r2SCAN meta-GGA run on amorphous Ga-Zn oxide (Ga:Zn = 5:1), O atom (neighbours Ga at 1.86 Å (which has 3 O), Ga at 1.88 Å (5 O), Ga at 1.96 Å (5 O); 3.44 Å from the defect) at an O vacancy holding one H (charge 0; as H on metal; the missing O was bonded to 3 Ga and 1 Zn; nearest metals Ga at 1.6 Å, Ga at 1.9 Å, Ga at 2.0 Å, Zn at 2.6 Å and Ga at 3.5 Å) (remark: a learned potential made the glass; this form is never the stable one in HSE06) finished: N_s↑ − N_s↓ in the atom's PAW sphere = 0.007 electrons, p spin population ρ_p inside the atom's PAW sphere = 0.045 electrons
HSE06 on r2SCAN geometries run on amorphous mixed oxide of indium, gallium and zinc in the atomic proportions 1:2:1, In atom (neighbours O at 2.13, 2.14, 2.14, 2.15, 2.21 and 2.45 Å; nearest metal Zn at 3.02 Å; 3.59 Å from the defect) at an O vacancy (charge +1; the missing O was bonded to 3 Ga; nearest metals Ga at 1.8 Å, Ga at 1.9 Å, Ga at 2.2 Å, Zn at 2.8 Å and Ga at 3.5 Å) (remark: a learned potential made the glass; this form is never the stable one in HSE06) finished: N_s↑ − N_s↓ in the atom's PAW sphere = 0.002 electrons, p spin population ρ_p inside the atom's PAW sphere = 0.002 electrons, spin-up minus spin-down d occupation in the atom's PAW sphere = 0.001 electrons